Calculated properties

bare (100)-oriented copper surface, surface Cu atom (bonded to 8 Cu, and to Si of the adsorbate; level with the adsorbate-free surface's top heavy atom; one of 2 alike) beside the adsorbed product of the step SiH2Cl2 → SiH2Cl* + Cl*, surface coverage 0.99 nm⁻² | r2SCAN on r2SCAN+rVV10 geometries (remark: the product may have lower forms) | ground-state partial charge on Cu from Bader analysis: -0.04 e | Bader charge on core-ionised Cu, counting the hole's positive charge: 0.45 e